First-principles data

At the HSE06 level, an erbium dopant on a molybdenum site in 2H-MoSe2 (P63/mmc) (using elemental reference phases for the atomic chemical potentials) (remark: a hybrid suits this metal reservoir poorly; the guest's 4f shell is frozen; not checked against measurements) shows a midgap formation energy of -0.05 eV, an energetically most favorable charge state, Fermi level halfway between VBM and CBM of -1 e, a defect formation energy at the valence band maximum (q = 0) of 0.37 eV, a defect formation energy at the valence band maximum (q = -1) of 0.66 eV, a defect formation energy at the valence band maximum (q = -2) of 1.42 eV and a defect formation energy at the valence band maximum (q = -3) of 2.78 eV.
According to r2SCAN ΔSCF on r2SCAN+rVV10 geometries, an N atom (bonded to C and N, and to Co of the surface) of intact adsorbed 1,2,4-triazole on clean Co(0001) surface (surface coverage 1.19 nm⁻²) (remark: not checked against measurements) has a core-level N 1s binding-energy shift (relative to N bonded to C and N in gaseous triazole, after adding the adsorbate-free surface's work function) of -0.62 eV, an initial-state part of the N 1s shift (relative to N bonded to C and N in gaseous triazole, after adding the adsorbate-free surface's work function) of 2.32 eV and a final-state (screening) part of the N 1s shift (relative to N bonded to C and N in gaseous triazole, after adding the adsorbate-free surface's work function) of -2.94 eV.
At the r2SCAN ΔSCF on r2SCAN+rVV10 geometries level, an F atom (bonded to Ta, and to 2 Mo of the surface) of intact adsorbed TaF5 on bare Mo(110) (coverage 0.89 per nm²) (remark: not checked against measurements; partly dissociated, with a bond stretched by over 18%) shows a ΔEB(F 1s) + Φ(adsorbate-free surface), relative to the average over 5 F bonded to Ta in gaseous TaF5 of -4.02 eV, an initial-state part of the F 1s shift (relative to F bonded to Ta in gaseous TaF5, a mean over 5 such atoms, after adding the adsorbate-free surface's work function) of -0.54 eV and a final-state (screening) part of the F 1s shift (relative to F bonded to Ta in gaseous TaF5, a mean over 5 such atoms, after adding the adsorbate-free surface's work function) of -3.48 eV.
At the r2SCAN+rVV10 level, a loss peak (mostly the O-H stretch of OH bonded to two Al; the lower in wavenumber of 2 such) in the infrared difference spectrum (after less before, reacting groups only, field normal to the surface, 20 cm-1 line width) of the step O-H* + Ru(EtCp)2 → O-Ru(EtCp)* + EtCpH on hydroxylated alpha-Al2O3 (0001) carrying 15.3 × 10¹⁴ bridging OH/cm² (1.4 nm² surface cell) (remark: such values missed their lab check in r2SCAN+rVV10; the product may have lower forms) shows a band position (harmonic approximation) of 3802 cm-1.
According to HSE06 on r2SCAN+rVV10 geometries, Sr-doped m-Hf0.5Zr0.5O2 (P21/c), 3.12 cat% Sr, with 1.56% compensating O vacancies (εxx = εyy = +3% referred to the polar phase's (001) plane, this phase's own lowest-energy orientation, one SQS realization, Zr16Hf15SrO63) (remark: not checked against measurements) has a HOMO offset relative to the polar Pca2_1 film, with levels aligned at the anions of -0.05 eV and a conduction band minimum relative to that of the polar Pca21 film (aligned at the anions) of 0.35 eV.
According to HISS, a vacant O site near the interface of the HfO2/SiO2 stack on the (001) face of Si (second SiO2/HfO2 interface (3), 2.3 Å into the amorphous SiO2, at a site bonded to 2 Si) (remark: one site in one model; includes a wider rearrangement of the stack; not converged with the cell's size; the same calculation in HSE06 missed its lab check) has an E(+2/0) − EV, with EV of Si of 0.20 eV.
According to RPBE, C at the Σ11 (332)[1-10] symmetric tilt grain boundary in bcc W (1.06 solute atoms per nm²) (remark: the same calculation in r2SCAN missed its lab check) has a ΔE_seg of the lowest-energy segregation site vs. the most stable bulk W site (negative = favourable) of -2.59 eV.
According to rev-vdW-DF2, the band of the bend of OH bonded to Ga (mixed with the bend of OH bonded to two Zn; the higher in wavenumber of 2 such; one mode per cell) at the reacting site before the step O-H* + O-AlMe2* → (O)2AlMe* + CH4 (earlier: AlMe3 monomer binds at O-H and loses Me as CH4) on InGaZnO4 (amorphous, surface OH: 6.9 nm⁻²) (1.2 nm² surface cell) (remark: not checked against measurements; one small patch, and a learned potential made the glass) has an infrared intensity per cell for polarization perpendicular to the surface of 2.0 km/mol.
At the RPBE//rev-vdW-DF2 level, CH3C* dissociation to CH2C* + H* on the RuAl(110) surface exposing both Al and Ru (remark: not checked against measurements) shows a surface reaction energy ΔE, each adsorbate in its own cell of 0.24 eV.
According to harmonic transition-state theory on rev-vdW-DF2, *CH3CH2OH → *CH2CH2OH + *H on Ru(0001) predosed with oxygen to 9.8 atoms nm⁻² (supercell area of 1.02 nm²) (remark: this method missed its lab check on clean surfaces' barriers; any barrier to entering the layer is left out) has a log10(reaction probability per collision from the gas) at 300 °C, site blocking by the layer ignored of -2.8.
According to PBEsol on HSE06 geometries, a complex of a strontium dopant on a zirconium site and a tantalum dopant on a zirconium site in monoclinic ZrO2 (charge -2, spin 1/2, about C1 symmetry, nucleus: O with 3 Zr at 2.07 to 2.36 Å and 1 Ta at 2.27 Å, 2.27 Å from the atom with the most spin) has an isotropic ¹⁷O HFCC of 0.59 MHz, an anisotropic part b of the ¹⁷O hyperfine interaction (A∥ = a_iso + 2b) of -3.09 MHz and a spin density integrated over the atom's Voronoi cell of 0.036 electrons.
At the rev-vdW-DF2 level, C2H5* dissociation into CH3* and CH2* on Rh(100) shows a breaking C–C bond length in the transition state of 1.97 Å, an imaginary frequency of the transition state (magnitude, rigid slab) of 534 cm-1, a net charge on the adsorbate at the saddle point (Bader partitioning) of -0.17 e and a ZPE correction to Ea,fwd of -0.07 eV.
At the ωB97M-V/SMD//B3LYP-D4 with no outer waters level, the uptake of C3H2O4²⁻ by [In(C3H2O4)2(H2O)2]⁻ in aqueous solution, yielding [In(C3H2O4)3]³⁻ + 2 H2O (ligand, in any protonation state: malonate) (remark: this method missed its lab check; the method's mean absolute error on like measurements is 9.3 log units; a structure keeps a stray imaginary mode) shows a lg K for complex formation at 25 °C of 11.9 and a standard Gibbs free energy change for the reaction at 25 °C of -67.8 kJ mol⁻¹.
At the rev-vdW-DF2//r2SCAN+rVV10 level, the etch step (*Si)SiI3 + I2(g) → *SiI + SiI4(g) (I2 breaking the last Si-Si back bond; once the site has reacted with 2 HI) on hydrogen-terminated silicon (111) with one Si-H bond per top-layer atom (cell area 1.15 nm²) (remark: r2SCAN+rVV10 missed its lab check on barriers; a higher saddle may lie on the way; a lower path may exist; may include the relief of strain in an etched pit; other bonds change too; the etchant has already bound at the start; the saddle covers only part of the step; the saddle may be that of another motion) shows a reverse barrier from an intermediate of 2.37 eV.
According to r2SCAN+rVV10, the band of the rock of CH2 bonded to C and N (mixed with the rock of CH3 bonded to C; 2 modes per cell) at the reacting site after the step O-H* + SiMe3(NEt2) → O-SiMe2(NEt2)* + CH4 on SiO2(101) (α-cristobalite, 4.9 single silanols/nm²) (1.6 nm² surface cell) (remark: such values missed their lab check in r2SCAN+rVV10; the product may have lower forms) has an ω_harm (intensity-weighted mean) of 804 cm-1 and a harmonic band position after H → D exchange of 598 cm-1.
According to r2SCAN, a complex of a gallium dopant on an aluminum site and an yttrium dopant on an aluminum site in wurtzite AlN (charge 0, atom: Y with 5 N at 2.16 to 2.92 Å, part of the defect) has a net Bader charge on Y in the ground state of 1.96 e.